Compound  Space group  Case  Method  Remark  Result
Ge-Si bond breaking by H2O, with assistance from H$_{3}$PO$_{4}$, in the water-solvated Ge(SiH$_{3}$)(OH)$_{2}$-SiH$_{3}$ cluster model of SiGe  -  3 extra explicit H2O, [etchant] = 1 M, direct, adduct-free alternative to the lowest pathway found  PBE0-D3(BJ)/SMD//B3LYP-D4  this method missed its lab check; ωB97M-V's barriers for Ge and SiGe are far above those from measured etch rates  Gibbs free energy of activation ΔG‡ at 25 °C for the greatest climb from the reactants or any previously reached minimum 166.9 kJ mol⁻¹
gas-phase dissociation GaH2Et → GaHEt + H  -  -  B2GP-PLYP-D3(BJ)//ωB97X-D3(BJ)  not checked against measurements  bond dissociation energy D_0 3.34 eV
bare Cu(111)  -  reaction [C4H9O3P]H* + Hf(MeCp)2Me(OMe) → [C4H9O3P]Hf(MeCp)2(OMe)* + CH4 (Hf(MeCp)2Me(OMe) = methoxo(methyl)bis(methylcyclopentadienyl)hafnium) at a full inhibitor layer of butylphosphonic acid (bound by BuPO3H2 → PC4H10O3* + ½ H2; 5.4 per nm²), less one molecule per cell,, 1.48 nm² cell, gas at 10 Pa  transition-state theory on rev-vdW-DF2//r2SCAN+rVV10  not checked against measurements; the reference layer relaxed to a lower form; with estimated vibrations  log10(r$_{net}$ / s⁻¹) per site at 150 °C, competing reactions neglected -26.7; log10(r$_{net}$ / s⁻¹) per site at 250 °C, competing reactions neglected -22.3; log10(r$_{net}$ / s⁻¹) per site at 350 °C, competing reactions neglected -19.2
Pt/1T-HfSe$_{2}$ monolayer with one upper-face Se monovacancy (one Pt atom, no substrate)  -  adsorption site on approach from below  r2SCAN+rVV10  -  q$_{Bader}$(Pt) -0.98 e; Hirshfeld magnetic moment of Pt 0.00 μ_B; net spin moment 0 μ_B; shortest Pt-Se distance 2.56 Å; shortest Pt-Hf distance 2.58 Å
freestanding Hf$_{0.5}$Zr$_{0.5}$O$_{2}$ membrane with (110) faces and 6 cation layers, derived from the tetragonal P42/nmc polymorph  -  indices in the a, b, c = 3.6, 3.6, 5.2 Å setting, Hf/Zr alternating plane by plane, after adsorption of 1 H$_{2}$O per side per 26 Å² cell  one-shot HSE06 on r2SCAN+rVV10 orbitals and geometries  not checked against measurements; it may have no barrier to the lower form; only metastable  total energy referenced to the bulk monoclinic (P21/c) crystal and isolated H$_{2}$O molecules at T = 0 K 331.3 meV per cation
substitutional Cl on Si sites at the (131) twin boundary of C54-TiSi$_{2}$  -  one solute atom per 0.73 nm², substituted for Si lying 0.4 Å from the boundary plane, a and c taken as the shortest and longest axes  r²SCAN  not checked against measurements  segregation energy E$_{seg}$ (zero: solute substituting in bulk TiSi$_{2}$, negative: bound) -0.29 eV
the reaction NH2NH* → NH2* + NH* on Ru(10-11)  -  -  r2SCAN+rVV10//rev-vdW-DF2  not checked against measurements  reaction energy at infinite separation of the adsorbed species -1.95 eV
amorphous Al$_{2}$O$_{3}$ with a surface fluorine density of 7.2 nm⁻²  -  Si atom (bonded to 3 C and Cl) of intact adsorbed SiMe3Cl, surface coverage 0.90 nm⁻²  r2SCAN ΔSCF on r2SCAN+rVV10 geometries  its lab check passed, but had no case like this; one small patch, and a learned potential made the glass; the surface is metastable, as it has a lower form  Si 2p3/2 XPS binding energy referred to the vacuum level of the surface before adsorption and calibrated to a single measured peak 107.64 eV
H-terminated Si(100)-(2×1) (one H per dimer atom)  -  band of the bend of SiH bonded to three Si (2 modes per cell) at the reacting site before the step Si-H* + HfCl4 → Si-Cl* + HfHCl3, simulation cell of 1.2 nm²  PBEsol  not checked against measurements  infrared intensity per cell for polarization perpendicular to the surface 0.2 km/mol
alpha-quartz SiO$_{2}$  #154  oxygen self-interstitial complexed with tin at the silicon position, charge +1, spin 1/2, about C1 symmetry, nucleus: Si with 4 O at 1.58 to 1.74 Å, 2.32 Å from the atom with the most spin  PBEsol on HSE06 geometries  -  net spin within the atom's Voronoi cell 0.002 electrons
m-HfO$_{2}$  -  niobium at the hafnium position complexed with carbon at the oxygen position, charge state -1, 4-fold coordinated O site, C1 symmetry  RPBE at r2SCAN's lattice  -  bond length r(C–Nb) in the defect centre 1.921 Å
I2 stacking fault on (0001) in a random wurtzite Ga0.5Al0.5N alloy  -  before any segregation  r²SCAN  this method missed its lab check  γ$_{SF}$ 99.0 mJ/m²
non-crystalline InGaZnO$_{4}$ formed by cooling at 270 kelvin per picosecond  -  In atom (bonded to 5 O; 3.03 Å from the defect) at an O vacancy holding one H (charge -1; as H on metal; the missing O was bonded to 1 In, 1 Ga and 2 Zn; nearest metals Zn at 1.8 Å, In at 2.0 Å, Ga at 2.2 Å, Zn at 2.3 Å and In at 3.4 Å)  LAK on r2SCAN geometries  such values missed their lab check, which had only other elements; a learned potential made the glass; it may ionize in a larger cell; metals trap two of the electrons, and in HSE06 such forms are almost never as stable as charge +1; includes a lasting rearrangement of the glass; the sign means little, as η is near 1  ¹¹⁵In NQCC (C_Q) 163 MHz
(100)-oriented Si$_{0.5}$Ge$_{0.5}$ with a 2×1 surface whose dimer atoms each carry one H  -  etch step (*Si)Si(OH)3 + H2O(g) + H2O(g) → *SiH + H2O(g) + Si(OH)4(g) (H2O breaking the last Si-Si back bond, with a second H2O as the proton's relay; once the site has reacted with 2 H2O), initial-state bond distances at the Si site: 1.63, 1.64 and 1.65 Å to O, 2.36 Å to another Si, with the 2.36 Å bond breaking, surface cell of 1.22 nm²  r2SCAN+rVV10  its k-points omit Γ, so the gap may be too wide; may include the relief of strain in an etched pit; one random arrangement of the alloy  highest occupied orbital energy ε$_{HOMO}$ of the slab relative to E$_{vac}$ (post-step, any volatile product removed) -5.07 eV; E$_{LUMO}$ − E$_{vac}$ of the slab (after the step, any gaseous product desorbed) -3.24 eV
aqueous Ge(OH)3-Cl  -  before any attack on the bond shown by the dash  ωB97M-V/SMD//B3LYP-D4  -  Wiberg bond index (WBI) for the Ge-Cl bond to the departing group 0.84; IAO partial charge of the central Ge 1.64 e; IAO atomic charge on the departing Cl atom -0.35 e; HOMO energy -11.541 eV; energy of the lowest unoccupied molecular orbital (which may be diffuse) 0.350 eV
an isolated pair of neutral He and Hf atoms  -  lowest electronic state found, relative to the separate atoms  scalar-relativistic Hartree-Fock  not checked against measurements; lacks spin-orbit coupling, which matters here  V(r = 1.2 Å) 10.17 eV; V(r = 1.3 Å) 6.721 eV; V(r = 1.4 Å) 4.482 eV; V(r = 1.5 Å) 3.047 eV; V(r = 1.6 Å) 2.139 eV; V(r = 1.8 Å) 1.212 eV